Simulation summary

cobalt monoaluminide (CoAl) (Pm-3m), random vacancies on the Al sublattice, defect site fraction 11.8/100 overall, 24% on Al sites, FM initial guess, static ions, mean over x, y and z by LDA + Kubo-Greenwood on PBEsol geometries (remark: over 15% unsure, as the sampled cells differ; not fully relaxed) → residual resistivity of one spin channel alone (spin parallel to the starting moments) 150 μΩ cm, residual resistivity of one spin channel alone (spin antiparallel to the starting moments) 210 μΩ cm
the aqueous cleavage of the Si-Si bond of SiH-Si at a corner of a ten-atom cage cut from silicon and capped with H, as on a (111) face (a cluster model of silicon) by OH⁻, 3 further explicit waters, etchant at 1 mol/L, associative path by PBE0-D3(BJ)/SMD//B3LYP-D4 (remark: this method missed its lab check; the change with temperature is unreliable) → log10 of the Eyring rate per bond in s⁻¹ (80 °C, 1 mol/L of etchant) 2.4
boron nitride (BN) (F-43m), substitutional lanthanum impurity at the boron site, +2 charge state, 1 × 10²⁰ defects per cm³, excluding phonon scattering by free carriers by r2SCAN + T-matrix and Boltzmann transport (remark: this method missed its lab check on dopants that give free carriers; the defect's scattering is probably a little low) → mean phonon-defect scattering rate from the force-constant change alone (3 THz) 0.32 ns⁻¹, mean phonon-defect scattering rate from the force-constant change alone (4 THz) 1.1 ns⁻¹, mean phonon-defect scattering rate from the force-constant change alone (6 THz) 6.2 ns⁻¹, mean phonon-defect scattering rate from the force-constant change alone (8 THz) 25 ns⁻¹, mean phonon-defect scattering rate from the force-constant change alone (12 THz) 210 ns⁻¹, mean phonon-defect scattering rate from the force-constant change alone (16 THz) 170 ns⁻¹
atomic Ta adsorbed on Si-terminated TaSi2(10-12) precovered with 3.9 Cl per nm², 1.53 nm² cell by rev-vdW-DF2 (remark: this method missed its lab check on clean surfaces; an adsorbed state may be short-lived) → formation energy (against Ta(s)) 1.13 eV, change in adsorption energy from the clean surface (positive if weaker) 0.21 eV
rearranged form of amorphous HfO2 with F, then modified (added HF: 6.7 per nm²), recoil ejection of HfF5 from the surface, HfF₅ kicked as a unit along the outward surface normal, shared ligands included, bound by 2 Hf-F and 3 F-Hf bonds, Hf 1.62 Å below the topmost atom, 1.19 nm² supercell, T = 0 K, one 12.83 eV recoil trajectory by r2SCAN molecular dynamics (remark: may be off, as the trajectory didn't conserve energy well; a learned potential made the glass) → gain in potential energy (at 148.3 fs) 5.51 eV, gain in potential energy (at 172.3 fs) 5.50 eV, gain in potential energy (at 197.8 fs) 5.53 eV, gain in potential energy (at 223.3 fs) 5.97 eV, gain in potential energy (at 248.8 fs) 6.12 eV, gain in potential energy (at 274.3 fs) 6.37 eV
periclase (magnesium monoxide), complex formed by a substitutional lithium impurity at the magnesium site and a substitutional sodium impurity at the magnesium site, most stable geometry for each charge state by DD-r2SCAN (remark: the supercell may bias an open shell's anisotropy; not checked against measurements) → slope of the formation energy with tensile biaxial strain in the (001) plane (charge -1, Fermi level at the valence band top, minimum over orientations) -111 meV/%, slope of the formation energy with tensile biaxial strain in the (001) plane (charge -1, Fermi level at the valence band top, maximum over orientations) -86 meV/%, slope of the formation energy with tensile strain under uniaxial stress along [110] (charge -1, Fermi level at the valence band top, minimum over orientations) -67 meV/%, slope of the formation energy with tensile strain under uniaxial stress along [110] (charge -1, Fermi level at the valence band top, maximum over orientations) -22 meV/%
reaction CoCp2* → Co(cyclo[CCHCHCHCH])(Cp)* + H* on Co/Si-terminated CoSi(100) precovered with 2.6 N(CH3)2 per nm², in-plane cell area 1.56 nm² by rev-vdW-DF2 (remark: this method missed its lab check on clean surfaces' barriers) → activation barrier from the adsorbed reactant 0.33 eV, energy of the transition state less that on the clean surface, both relative to the gas 0.53 eV
wurtzite AlN co-doped with Mg (16.7% of cation sites) and Hf (16.7% of cation sites), (0001) layer under equibiaxial strain of +2%, one Al₃₂Mg₈Hf₈N₄₈ special quasi-random cell, domain-wall-free polarity inversion through the h-BN-like layered structure by PBEsol (remark: the same calculation in r2SCAN+rVV10 missed its lab check; real films switch at far lower fields) → intrinsic coercive field from the path's steepest slope (forward) 12.8 MV/cm, intrinsic coercive field from the path's steepest slope (backward) 12.3 MV/cm
polar orthorhombic Pca21 phase of HfO₂ in which lanthanum replaces 12.5% of the cations, filling consecutive cation planes normal to c one at a time, and 3.12% of the oxygen atoms are removed for charge balance, zero stress, Hf₂₈La₄O₆₂ supercell, lowest-energy unconstrained polarization switching path found for 32 formula units by r2SCAN (remark: not checked against measurements; the polar phase is strongly distorted) → switching barrier 98.8 meV per formula unit
a shorted capacitor of polar (Pca21) Hf0.5Zr0.5O2 (001) between V-ended VN(111) electrodes, 8 cation planes thick, ordered alloy, rock-salt VN strained to fit the film, abrupt single-domain model, polarization counted from cubic fluorite, polarized from bottom to top, with one O moved from the film's outermost layer into the electrode at the top interface, one per 79 Å², neutral cell, planes counted from the interface that the polarization points away from by r2SCAN+rVV10 (remark: not checked against measurements; an electrode reconstructed; the vacancy moved or changed its form; the defect may be spread over several sites) → density of states at the Fermi level in cation plane 1 0.10 per eV per cation, density of states at the Fermi level in cation plane 2 0.0046 per eV per cation, density of states at the Fermi level in cation plane 3 0.00047 per eV per cation, density of states at the Fermi level in cation plane 4 4.2e-05 per eV per cation, density of states at the Fermi level in cation plane 5 5.9e-05 per eV per cation, density of states at the Fermi level in cation plane 6 0.00073 per eV per cation
hafnium zirconate (HfZrO₄) (Pc), complex formed by a substitutional silicon impurity at the hafnium site and a substitutional tungsten impurity at the hafnium site, polar orthorhombic phase, Hf and Zr in alternate (001) planes, charge +1, spin 1/2, about C1 symmetry, nucleus: Hf with 7 O at 2.02 to 2.29 Å, 3.75 Å from the atom with the most spin by HSE06 → net spin on the atom (in its Voronoi cell) 0.003 electrons, net d spin on the atom (in its PAW sphere) 0.003 electrons
a-Ga-Zn-O (cation ratio Ga:Zn = 1:1), O atom (neighbours Ga at 1.84 Å (which has 4 O), Ga at 1.84 Å (4 O), Zn at 2.01 Å (4 O)), quenched, defect-free, sample ID 8, 1 eV broadening applied, energy calibrant: measured ZnO peak by r2SCAN with a full core hole (remark: such values missed their lab check; a learned potential made the glass) → onset of the O K-edge absorption (where the cross-section reaches 0.25 Mb) 532.70 eV, centroid of the O K-edge absorption (over 528 to 548 eV) 538.63 eV, peak energy of the O K-edge absorption (1st of 3 peaks) 535.0 eV, peak energy of the O K-edge absorption (2nd of 3 peaks) 537.0 eV, peak energy of the O K-edge absorption (3rd of 3 peaks) 545.1 eV
uncovered (10-10) surface of beta-phase Si₃N₄, etch step HCl(g) → Cl (on 1 Si) + H (on 1 N) (HCl splitting its H-Cl bond, starting over Si and N), simulation cell of 1.32 nm² by rev-vdW-DF2//r2SCAN+rVV10 (remark: not checked against measurements; other bonds change too) → energy of the same dissociation (from the separated reactants to its lowest product found, which may be bonded otherwise than in the equation) -4.01 eV
bare Co(0001), Al atom (in CH3Al; bonded to C, and to 3 Co of the surface) of reacted AlHMe2 (split into CH3Al (on Co), H (on Co) and CH3 (on Co)), coverage 1.19 per nm² by RPBE ΔSCF on r2SCAN+rVV10 geometries (remark: its lab check passed, but had no case like this; its calibration, in a metal, may not carry over; other products may be lower) → core-level Al 2p3/2 binding energy (from the Fermi level, calibrated to one measured line) 72.50 eV
intermetallic OsAl (Pm-3m), vacancy-mediated rhodium diffusion, Al sublattice, paired with V_Al, rich limits at the elemental references or the onset of spontaneous vacancy formation, other compounds not considered by RPBE on r2SCAN geometries (remark: the same calculation in r2SCAN missed its lab check; a lower, disordered structure isn't counted; an upper bound; diffusion in real samples may be far faster) → activation energy of diffusion with equilibrium vacancies (Os-rich) 5.41 eV, activation energy of diffusion with equilibrium vacancies (Al-rich) 6.13 eV
gas-phase dissociation IrCp(vtms)(CO) → IrCp(vtms) + CO, vtms: vinyltrimethylsilane by PBE0-D3(BJ)//ωB97X-D3(BJ) (remark: not checked against measurements) → bond dissociation energy at 0 K 2.37 eV